Calculated properties

With r²SCAN, we obtain for Ba5OS4 [R-3m] a volume of 30.4 Å³ per atom.